First-principles data

- Ca5Au3 (No. 140), structure optimized with r2SCAN: r2SCAN + Boltzmann transport with a constant mean free path (remark: not checked against measurements) orbital MR (B ⊥ I, Bλ = 100 T nm, three-axis average) 6.4 %, orbital MR (B ⊥ I, Bλ = 1000 T nm, three-axis average) 110 %, orbital contribution to the longitudinal magnetoresistance at Bλ = 100 T nm, averaged over x, y and z 3.4 %, orbital contribution to the longitudinal magnetoresistance at Bλ = 1000 T nm, averaged over x, y and z 41 %
- L21 Pd2ScAl, structure optimized with r2SCAN: r2SCAN + Boltzmann transport with a constant mean free path (remark: not checked against measurements; the lattice has imaginary phonons at 295 K in one or more functionals) orbital MR (B ⊥ I, Bλ = 100 T nm, three-axis average) 0.88 %, orbital MR (B ⊥ I, Bλ = 1000 T nm, three-axis average) 26 %, orbital contribution to the longitudinal magnetoresistance at Bλ = 100 T nm, averaged over x, y and z 0.26 %, orbital contribution to the longitudinal magnetoresistance at Bλ = 1000 T nm, averaged over x, y and z 6.9 %
- Ca3Au (No. 62), at the r2SCAN equilibrium geometry, lattice constants ordered c < a < b: HSE06 + Boltzmann transport with a constant mean free path (remark: not checked against measurements) orbital MR (B ⊥ I, Bλ = 100 T nm, three-axis average) 6.0 %, orbital MR (B ⊥ I, Bλ = 1000 T nm, three-axis average) 120 %, orbital contribution to the longitudinal magnetoresistance at Bλ = 100 T nm, averaged over x, y and z 3.4 %, orbital contribution to the longitudinal magnetoresistance at Bλ = 1000 T nm, averaged over x, y and z 40 %
- platinum(II,IV) oxide (No. 223), structure optimized with r2SCAN: LAK + Boltzmann transport with a constant mean free path (remark: not checked against measurements) orbital MR (B ⊥ I, Bλ = 100 T nm, three-axis average) 1.4 %, orbital MR (B ⊥ I, Bλ = 1000 T nm, three-axis average) 33 %, orbital contribution to the longitudinal magnetoresistance at Bλ = 100 T nm, averaged over x, y and z 0.47 %, orbital contribution to the longitudinal magnetoresistance at Bλ = 1000 T nm, averaged over x, y and z 5.0 %
- Ba2Cu3P4 (No. 72), at the r2SCAN equilibrium geometry, lattice constants ordered c < a < b: LAK + Boltzmann transport with a constant mean free path (remark: not checked against measurements) orbital MR (B ⊥ I, Bλ = 100 T nm, three-axis average) 1.0 %, orbital MR (B ⊥ I, Bλ = 1000 T nm, three-axis average) 24 %, orbital contribution to the longitudinal magnetoresistance at Bλ = 100 T nm, averaged over x, y and z 0.23 %, orbital contribution to the longitudinal magnetoresistance at Bλ = 1000 T nm, averaged over x, y and z 7.0 %
- L12 MgAg3, structure optimized with r2SCAN: PBEsol + Boltzmann transport with a constant mean free path (remark: not checked against measurements) orbital MR (B ⊥ I, Bλ = 100 T nm, three-axis average) 2.4 %, orbital MR (B ⊥ I, Bλ = 1000 T nm, three-axis average) 40 %, orbital contribution to the longitudinal magnetoresistance at Bλ = 100 T nm, averaged over x, y and z 1.0 %, orbital contribution to the longitudinal magnetoresistance at Bλ = 1000 T nm, averaged over x, y and z 14 %
- beta-Ta2H (C222), r2SCAN structure, axes a < b < c: HSE06 + Boltzmann transport with a constant mean free path (remark: not checked against measurements) orbital MR (B ⊥ I, Bλ = 100 T nm, three-axis average) 0.47 %, orbital MR (B ⊥ I, Bλ = 1000 T nm, three-axis average) 18 %, orbital contribution to the longitudinal magnetoresistance at Bλ = 100 T nm, averaged over x, y and z 0.17 %, orbital contribution to the longitudinal magnetoresistance at Bλ = 1000 T nm, averaged over x, y and z 7.4 %
- L12 YPt3 (Pm-3m), r2SCAN structure: PBEsol + Boltzmann transport with a constant mean free path (remark: not checked against measurements) orbital MR (B ⊥ I, Bλ = 100 T nm, three-axis average) 0.88 %, orbital MR (B ⊥ I, Bλ = 1000 T nm, three-axis average) 26 %, orbital contribution to the longitudinal magnetoresistance at Bλ = 100 T nm, averaged over x, y and z 0.63 %, orbital contribution to the longitudinal magnetoresistance at Bλ = 1000 T nm, averaged over x, y and z 27 %
- PtSbSe (P213), r2SCAN structure: r2SCAN+SOC + Boltzmann transport with a constant mean free path (remark: not checked against measurements) orbital MR (B ⊥ I, Bλ = 100 T nm, three-axis average) 2.0 %, orbital MR (B ⊥ I, Bλ = 1000 T nm, three-axis average) 51 %, orbital contribution to the longitudinal magnetoresistance at Bλ = 100 T nm, averaged over x, y and z 0.70 %, orbital contribution to the longitudinal magnetoresistance at Bλ = 1000 T nm, averaged over x, y and z 15 %
- Hf2Pt3 (No. 139), structure optimized with r2SCAN: PBEsol + Boltzmann transport with a constant mean free path (remark: not checked against measurements; the lattice has imaginary phonons at 295 K in one or more functionals) orbital MR (B ⊥ I, Bλ = 100 T nm, three-axis average) 1.2 %, orbital MR (B ⊥ I, Bλ = 1000 T nm, three-axis average) 36 %, orbital contribution to the longitudinal magnetoresistance at Bλ = 100 T nm, averaged over x, y and z 0.37 %, orbital contribution to the longitudinal magnetoresistance at Bλ = 1000 T nm, averaged over x, y and z 12 %
- hcp rhenium, structure optimized with r2SCAN: LAK + Boltzmann transport with a constant mean free path (remark: not checked against measurements; the lattice has imaginary phonons at 295 K in one or more functionals) orbital MR (B ⊥ I, Bλ = 100 T nm, three-axis average) 1.2 %, orbital MR (B ⊥ I, Bλ = 1000 T nm, three-axis average) 29 %, orbital contribution to the longitudinal magnetoresistance at Bλ = 100 T nm, averaged over x, y and z 0.60 %, orbital contribution to the longitudinal magnetoresistance at Bλ = 1000 T nm, averaged over x, y and z 13 %
- LuAu3 (No. 59), r²SCAN geometry, a < c < b setting: r2SCAN + Boltzmann transport with a constant mean free path (remark: not checked against measurements) orbital MR (B ⊥ I, Bλ = 100 T nm, three-axis average) 2.8 %, orbital MR (B ⊥ I, Bλ = 1000 T nm, three-axis average) 63 %, orbital contribution to the longitudinal magnetoresistance at Bλ = 100 T nm, averaged over x, y and z 1.2 %, orbital contribution to the longitudinal magnetoresistance at Bλ = 1000 T nm, averaged over x, y and z 17 %
- BaPdSi3 (No. 107), structure optimized with r2SCAN: r2SCAN+SOC + Boltzmann transport with a constant mean free path (remark: not checked against measurements) orbital MR (B ⊥ I, Bλ = 100 T nm, three-axis average) 1.2 %, orbital MR (B ⊥ I, Bλ = 1000 T nm, three-axis average) 35 %, orbital contribution to the longitudinal magnetoresistance at Bλ = 100 T nm, averaged over x, y and z 0.61 %, orbital contribution to the longitudinal magnetoresistance at Bλ = 1000 T nm, averaged over x, y and z 14 %
- MgZn2-type ZrRe2, structure optimized with r2SCAN: LAK + Boltzmann transport with a constant mean free path (remark: not checked against measurements) orbital MR (B ⊥ I, Bλ = 100 T nm, three-axis average) 0.94 %, orbital MR (B ⊥ I, Bλ = 1000 T nm, three-axis average) 33 %, orbital contribution to the longitudinal magnetoresistance at Bλ = 100 T nm, averaged over x, y and z 0.31 %, orbital contribution to the longitudinal magnetoresistance at Bλ = 1000 T nm, averaged over x, y and z 6.7 %
- B2 PdCu, structure optimized with r2SCAN: r2SCAN+SOC + Boltzmann transport with a constant mean free path (remark: not checked against measurements) orbital MR (B ⊥ I, Bλ = 100 T nm, three-axis average) 1.1 %, orbital MR (B ⊥ I, Bλ = 1000 T nm, three-axis average) 24 %, orbital contribution to the longitudinal magnetoresistance at Bλ = 100 T nm, averaged over x, y and z 0.44 %, orbital contribution to the longitudinal magnetoresistance at Bλ = 1000 T nm, averaged over x, y and z 6.4 %
- Nb2CS MAX phase (No. 194), structure optimized with r2SCAN: r2SCAN+SOC + Boltzmann transport with a constant mean free path (remark: not checked against measurements) orbital MR (B ⊥ I, Bλ = 100 T nm, three-axis average) 2.3 %, orbital MR (B ⊥ I, Bλ = 1000 T nm, three-axis average) 66 %, orbital contribution to the longitudinal magnetoresistance at Bλ = 100 T nm, averaged over x, y and z 0.53 %, orbital contribution to the longitudinal magnetoresistance at Bλ = 1000 T nm, averaged over x, y and z 10 %
- Pt3Ga (I4/mcm), r2SCAN structure: HSE06 + Boltzmann transport with a constant mean free path (remark: not checked against measurements; the lattice has imaginary phonons at 295 K in one or more functionals) orbital MR (B ⊥ I, Bλ = 100 T nm, three-axis average) 1.4 %, orbital MR (B ⊥ I, Bλ = 1000 T nm, three-axis average) 31 %, orbital contribution to the longitudinal magnetoresistance at Bλ = 100 T nm, averaged over x, y and z 0.83 %, orbital contribution to the longitudinal magnetoresistance at Bλ = 1000 T nm, averaged over x, y and z 18 %
- CaPdSn (No. 62), crystal structure from r2SCAN, cell edges b, a, c in order of increasing length: r2SCAN + Boltzmann transport with a constant mean free path (remark: not checked against measurements) orbital MR (B ⊥ I, Bλ = 100 T nm, three-axis average) 1.7 %, orbital MR (B ⊥ I, Bλ = 1000 T nm, three-axis average) 37 %, orbital contribution to the longitudinal magnetoresistance at Bλ = 100 T nm, averaged over x, y and z 0.71 %, orbital contribution to the longitudinal magnetoresistance at Bλ = 1000 T nm, averaged over x, y and z 13 %
- MgZn2-type KNa2, structure optimized with r2SCAN: LAK + Boltzmann transport with a constant mean free path (remark: not checked against measurements; a lower, magnetic state may exist) orbital MR (B ⊥ I, Bλ = 100 T nm, three-axis average) 4.8 %, orbital MR (B ⊥ I, Bλ = 1000 T nm, three-axis average) 91 %, orbital contribution to the longitudinal magnetoresistance at Bλ = 100 T nm, averaged over x, y and z 2.4 %, orbital contribution to the longitudinal magnetoresistance at Bλ = 1000 T nm, averaged over x, y and z 33 %
- LiRh3 (No. 44), r²SCAN geometry, a < c < b setting: PBEsol + Boltzmann transport with a constant mean free path (remark: not checked against measurements) orbital MR (B ⊥ I, Bλ = 100 T nm, three-axis average) 1.0 %, orbital MR (B ⊥ I, Bλ = 1000 T nm, three-axis average) 31 %, orbital contribution to the longitudinal magnetoresistance at Bλ = 100 T nm, averaged over x, y and z 0.24 %, orbital contribution to the longitudinal magnetoresistance at Bλ = 1000 T nm, averaged over x, y and z 6.4 %
- Heusler LiPd2Ge, structure optimized with r2SCAN: r2SCAN + Boltzmann transport with a constant mean free path (remark: not checked against measurements; the lattice has imaginary phonons at 295 K in one or more functionals) orbital MR (B ⊥ I, Bλ = 100 T nm, three-axis average) 0.52 %, orbital MR (B ⊥ I, Bλ = 1000 T nm, three-axis average) 18 %, orbital contribution to the longitudinal magnetoresistance at Bλ = 100 T nm, averaged over x, y and z 0.10 %, orbital contribution to the longitudinal magnetoresistance at Bλ = 1000 T nm, averaged over x, y and z 3.7 %
- A15 triniobium aluminide (No. 223), structure optimized with r2SCAN: LAK + Boltzmann transport with a constant mean free path (remark: not checked against measurements; the lattice has imaginary phonons at 295 K in one or more functionals) orbital MR (B ⊥ I, Bλ = 100 T nm, three-axis average) 3.9 %, orbital MR (B ⊥ I, Bλ = 1000 T nm, three-axis average) 75 %, orbital contribution to the longitudinal magnetoresistance at Bλ = 100 T nm, averaged over x, y and z 1.5 %, orbital contribution to the longitudinal magnetoresistance at Bλ = 1000 T nm, averaged over x, y and z 17 %
- CaCu2Ge2 (No. 139), structure optimized with r2SCAN: r2SCAN + Boltzmann transport with a constant mean free path (remark: not checked against measurements) orbital MR (B ⊥ I, Bλ = 100 T nm, three-axis average) 0.62 %, orbital MR (B ⊥ I, Bλ = 1000 T nm, three-axis average) 21 %, orbital contribution to the longitudinal magnetoresistance at Bλ = 100 T nm, averaged over x, y and z 0.21 %, orbital contribution to the longitudinal magnetoresistance at Bλ = 1000 T nm, averaged over x, y and z 8.1 %
- Cu (Fm-3m), r2SCAN structure: HSE06 + Boltzmann transport with a constant mean free path (remark: not checked against measurements) orbital MR (B ⊥ I, Bλ = 100 T nm, three-axis average) 0.028 %, orbital MR (B ⊥ I, Bλ = 1000 T nm, three-axis average) 1.9 %, orbital contribution to the longitudinal magnetoresistance at Bλ = 100 T nm, averaged over x, y and z 0.061 %, orbital contribution to the longitudinal magnetoresistance at Bλ = 1000 T nm, averaged over x, y and z 4.4 %